We ran DFT (LDA) on Pb4Br4ICl3 [Cm] (remark: doubtful: it includes the strain energy of another functional's geometry) and found that its energy of mixing from PbBrI and PbBrCl in the P21/m structure is 30.14 meV/atom.